Computed values

We ran transition-state theory on HSE06-D3(BJ) on r²SCAN+rVV10 geometries on one molecule of NH3 on a freestanding graphene monolayer missing one six-membered ring, with one hydrogen atom on each of the 6 pore-edge atoms (remark: not checked against measurements; rough, by a factor of ten or more; no tunnelling) and found that its log10 of the rate of crossing the barrier through the sheet in s⁻¹ (per opening, from the gas at 1 bar, 25 °C) is -28.7 and its log10 of the rate of crossing the barrier through the sheet in s⁻¹ (per opening, from the gas at 1 bar, 400 °C) is -10.2.